Q: What does r2SCAN, from the optical spectrum give for BaMg$_{2}$Al$_{2}$ in I4/mmm?
A: The intraband plasma frequency is 4.54 eV.

Task: estimate the phonons alone in PBEsol, at 300 K result for Pt2CuIn in P4/mmm.
Answer: electron MFP at room temperature 31.7 nm

Task: estimate the r2SCAN meta-GGA result for NaAlO$_{2}$ (sodium aluminate) in Fd$\bar{3}$m (gap: own, wavelength: 800, thickness: 500).
Answer: calculated energy of the absorption threshold above the fundamental gap 1.44 eV, calculated Kane parameter E$_{p}$ for the transition across the lowest direct bandgap 0.00 eV, polarization anisotropy of the absorption onset 0.00 eV, absorption coefficient at 800 nm 0.00 per μm, photovoltaic efficiency limit for an absorber thickness of 500 nm 1.7 % and n(800 nm) 1.60
When NaAlO2 (Pna21) is measured, the refractive index is 1.566 (at 589 nm).

Q: What does r2SCAN+rVV10 give for RbSnBr$_{3}$ (rubidium tin bromide) in R3c?
A: The wavenumber of the lowest optical phonon at the Γ point is 26 cm⁻¹, the highest Γ-point phonon frequency including LO–TO splitting is 177 cm⁻¹ and the mean polar phonon frequency is 52 cm⁻¹.